Computed values

Q: What does r²SCAN give for Aurivillius-phase strontium bismuth tantalate (311) (Cmc2₁, orthorhombic)?
A: The surface energy is 1.01 J/m².

Q: What does r2SCAN+rVV10 give for monoclinic Sc₄Se₃S₃ (P2₁/m, monoclinic)?
A: The bulk modulus is 46 GPa.

Task: estimate the r²SCAN result for triclinic K₁₄Pb₁₇O₂₄ (P1, triclinic).
Answer: volume 22.0 Å³ per atom

Task: estimate the r2SCAN+U result for Y5W4Mo2O26 (P-1).
Answer: bulk modulus 71 GPa

Task: estimate the r²SCAN result for Mg22Ti6O27 (P2/m).
Answer: bulk modulus 174 GPa

Q: What does r²SCAN give for Nb6AlPb (P4/nmm)?
A: The volume is 19.4 Å³ per atom.

Q: What does r2SCAN+rVV10 give for rhombohedral Sc₂Zr₃S₉ (R3̄m, rhombohedral)?
A: The formation energy is -1.93 eV per atom.

Q: What does r²SCAN give for rhombohedral In₃VO₇ (R3m, rhombohedral)?
A: The formation energy is -2.02 eV per atom.